Simulation summary

β-silicon nitride, Se-for-N substitution (Se_N), charge +2, spin 1/2, on the N site with 3 Si at a mean 1.73 Å, about C3h symmetry, nucleus: Si with 3 N at 1.68 to 1.69 Å and 1 Se at 2.25 Å, 2.25 Å from the atom with the most spin, mean of 3 alike
functional: HSE06
remark: the isotropic part lacks core polarization
principal ²⁹Si hyperfine value (smallest in size): 8.54 MHz
principal ²⁹Si hyperfine value (middle in size): 8.83 MHz
principal ²⁹Si hyperfine value (largest in size): 10.1 MHz

4H-silicon carbide [P6_3mc], S-for-C substitution (S_C), 4H polytype, charge +1, spin 1/2, on the hexagonal site of C, about Cs symmetry, nucleus: Si with 4 C at 1.87 to 1.89 Å, 3.12 Å from the atom with the most spin, mean of 2 alike
functional: HSE06
remark: rough, as it's sensitive to the k-mesh; the isotropic part lacks core polarization
principal ²⁹Si hyperfine value (smallest in size): -18.5 MHz
principal ²⁹Si hyperfine value (middle in size): -18.7 MHz
principal ²⁹Si hyperfine value (largest in size): -22.7 MHz

hafnium silicate (HfSiO4) [I4_1/amd], Si-Ti pair (Si_Hf–Ti_Hf), charge +1, spin 1/2, about C1 symmetry, nucleus: Si with 5 O at 1.72 to 1.85 Å and 1 Si at 2.53 Å, part of the defect, 3.05 Å from the atom with the most spin
functional: HSE06
remark: the isotropic part lacks core polarization
principal ²⁹Si hyperfine value (smallest in size): 0.95 MHz
principal ²⁹Si hyperfine value (middle in size): 2.19 MHz
principal ²⁹Si hyperfine value (largest in size): 2.22 MHz